Calculated properties

crystal, symmetry, theory, avg. Bader charge (Rb) [e], avg. Bader charge (Ir) [e], avg. Bader charge (F) [e]
RbIrF5, "C2/c, #15", r²SCAN, 0.94, 2.17, -0.62